Computed values

tungsten(110) slab in Pm-3n, slab thickness = 4.4 Å
functional: GGA-PBEsol
theoretical band gap Eg: 0.00 eV
experimental value: bulk W (β, Pm-3n): band gap = 0 eV (a metal, no gap)

Pd3Ni2(001) slab in C2/c, slab thickness = 8.6 Å
functional: r²SCAN
magnetic moment per atom: 0.59 μB per atom

SbBO3 in P-1, sheet, 2 layers
functional: DFT-LDA
electron affinity (EA): 3.04 eV

Sr2MnPt3Si4 in C222, Co_Pt defect (4-fold site), substitution level 1/9
functional: PET-OMat-S (machine-learned potential)
energy of substitution: 1.34 eV

Y5Sn3(100) slab in I4/mcm, slab thickness = 11.9 Å
functional: GGA-PBEsol
vacuum work function: 3.52 eV

Cd4HgS2Se3(11-20) slab in R3m, slab thickness = 6.4 Å
functional: TASK
electron affinity (EA): 3.49 eV

YAuCuIn, (110) film, ≈10-Å-thick layer
functional: DFT-LDA
theoretical band gap Eg: 0.00 eV

RuPt in P4/nmm, neutral Pt vacancy, 36-atom cell
functional: r²SCAN
density of states N(E) averaged over approximately EF ± 0.4 eV: 0.941 states/eV per atom

Hg8SeTe7 in P-42m, Bi substituting for Te (site 2 of 4), 1 in 14
functional: r²SCAN
energy of substitution: 1.18 eV

KSr2RuO5 in Immm, (010) surface, 9.1 Å film
functional: HSE
remark: not the ground state
density of states N(E) averaged over approximately EF ± 0.2 eV: 0.110 states/eV per atom
spin polarization P close to the Fermi level: 38.29 %
largest local magnetic moment (spin contribution): 1.754 Bohr magnetons

magnesium selenate in I-4
functional: N12-SX
conduction-band effective mass: 0.68 m₀

BaZn2(110) slab in Imma, slab thickness = 10.5 Å
functional: GGA-PBEsol
surface energy γ: 0.69 J m⁻²

Cu2ZrS3 in C2/m
functional: r²SCAN
density: 4.626 g/cm^3
mean NN distance: 2.297 Å
cell parameter a: 18.42 Å
cell parameter along the b axis: 3.752 Å
unit-cell edge length c: 6.569 Å
angle between the a and c axes of the conventional cell: 95.88 deg

ZrPdAg in P63/mmc
functional: r2SCAN+SOC
density of states N(E) averaged over approximately EF ± 0.2 eV: 0.666 states/eV per atom

Mo8C3P in P422
functional: optB88-vdW
remark: doubtful: it includes the strain energy of another functional's geometry
mixing energy relative to Mo2P and Mo2C in the I4/mcm structure: 47.17 meV atom⁻¹

Ag2InGaGeO6 in C2
functional: GGA-PBEsol
polycrystalline longitudinal sound velocity: 4.895 km s⁻¹
polycrystalline transverse sound velocity: 2.294 km s⁻¹
Debye temperature (elastic): 322.1 K

V3AsN in Cmcm
functional: GGA-PBEsol
formation energy from the elements: -0.88 eV/atom

Rb2SrSn2S4 in C2/m
functional: r²SCAN
remark: doubtful
reciprocal of the direction-averaged inverse hole effective mass: 0.572 m₀

CrRh2Sn in P4/mmm
functional: GGA-PBEsol
density of states N(E) averaged over approximately EF ± 0.4 eV: 0.765 states/eV per atom
spin polarization P close to the Fermi level: 55.16 %
largest local magnetic moment (spin contribution): 3.163 Bohr magnetons

Sc2NiPtCu2Sn2 in P-4m2
functional: r²SCAN
atomic volume: 16.3 Å³ per atom

NaAgGa2Se4 in I-4
functional: HSE
formation energy from the elements: -0.78 eV/atom

Ba2SrS3, (100) film, slab thickness ca. 11 Å, Miller indices {110} in the underlying cubic lattice, Pb substitution at the outermost Ba positions
functional: HSE
theoretical band gap Eg: 1.63 eV

Pd3Te4 in R-3m
functional: r²SCAN
cell parameter a: 4.042 Å
unit-cell edge length c: 35.50 Å
density: 8.227 g/cm^3
mean NN distance: 2.661 Å
closest atom–atom distance: 2.628 Å

Mg3DyY2ZnSi2 in Amm2
functional: GGA-PBEsol
average bond length from Dy to its 15 closest atoms: 3.327 Å